PBE predicts that Ge2Bi2Te5 (Cm) ((100)-plane biaxial strain: -1%) has a longest Te–neighbour distance in the first coordination sphere of 3.452 Å and a lattice strain perpendicular to the (100) planes of 0.435 %.